Task: estimate the HSE06 ΔSCF on r²SCAN geometries result for a Ti atom occupying a Zr lattice site next to a Si atom occupying a Zr lattice site (TiZr–SiZr) in monoclinic zirconium oxide (P2<sub>1</sub>/c, monoclinic) (charge 0, atom: Si with 4 O at 1.64 to 1.71 Å and 1 Ti at 2.87 Å, part of the defect) (remark: such values missed their lab check; the frozen core may make Si's shifts 10 to 20% too large).
Answer: Si 2p XPS chemical shift vs. Si on the Zr site (q = 0) -0.09 eV